DFT results

At the HSE06 on r2SCAN geometries level, the O atom (of those within 4 Å) whose 1s level changes most at interstitial H (charge -1) in a-InGaZnO (In:Ga:Zn = 2:1:1) (remark: such values missed their lab check; a learned potential made the glass; some sites aren't minima in HSE06; some sites include a lasting rearrangement of the glass; most sites probably have a lower form) shows a 32-site mean of the magnitude of C_Q = eQV_zz/h for O-17 of 3.85 MHz, a ¹⁷O C_Q magnitude (min of 32 sites) of 1.39 MHz, a highest absolute value of C_Q(¹⁷O) across 32 sites of 5.76 MHz, a variability (1 SD) in the magnitude of the ¹⁷O QCC (C_Q) across 32 sites of 1.27 MHz and a mean absolute ¹⁷O NQCC (C_Q) for the 6 sites with a first coordination shell of 2 In and 1 Zn of 4.42 MHz. According to HSE06 on r2SCAN geometries, the O atom (of those within 4 Å) whose 1s level changes most at an O vacancy (charge 0) in a-InGaZnO (In:Ga:Zn = 1:3:2) (remark: such values missed their lab check; a learned potential made the glass; some sites include a lasting rearrangement of the glass) has a ⟨abs(C_Q)⟩ of ¹⁷O over 4 sites bonded to 1 In, 2 Ga and 1 Zn of 2.58 MHz and a ⟨abs(C_Q)⟩ of ¹⁷O over 3 sites bonded to 1 In, 1 Ga and 1 Zn of 5.25 MHz. At the LAK on r2SCAN geometries level, the O atom (of those within 4 Å) whose 1s level changes most at an O vacancy (charge +2) in a-InGaZnO (In:Ga:Zn = 1:1:4) (remark: such values missed their lab check; a learned potential made the glass; some sites include a lasting rearrangement of the glass) shows a 24-site mean of the magnitude of C_Q = eQV_zz/h for O-17 of 2.94 MHz, a ¹⁷O C_Q magnitude (min of 24 sites) of 0.94 MHz, a highest absolute value of C_Q(¹⁷O) across 24 sites of 5.48 MHz, a variability (1 SD) in the magnitude of the ¹⁷O QCC (C_Q) across 24 sites of 1.34 MHz, a mean absolute ¹⁷O NQCC (C_Q) for the 4 sites with a first coordination shell of 1 Ga and 3 Zn of 2.58 MHz and a ⟨abs(C_Q)⟩ of ¹⁷O over 5 sites bonded to 1 In, 1 Ga and 1 Zn of 4.54 MHz. At the LAK on r2SCAN geometries level, a hydroxyl's O at interstitial H (charge +1) in amorphous indium-gallium oxide (2:1 In:Ga) (remark: such values missed their lab check; a learned potential made the glass; some sites include a lasting rearrangement of the glass) shows a 33-site mean of the magnitude of C_Q = eQV_zz/h for O-17 of 5.44 MHz, a ¹⁷O C_Q magnitude (min of 33 sites) of 3.25 MHz, a highest absolute value of C_Q(¹⁷O) across 33 sites of 7.70 MHz, a variability (1 SD) in the magnitude of the ¹⁷O QCC (C_Q) across 33 sites of 1.15 MHz, a mean abs(C_Q) of ¹⁷O over 7 sites coordinated by 2 In of 6.61 MHz and a mean absolute ¹⁷O NQCC (C_Q) for the 4 sites with a first coordination shell of 2 In and 1 Ga of 6.06 MHz.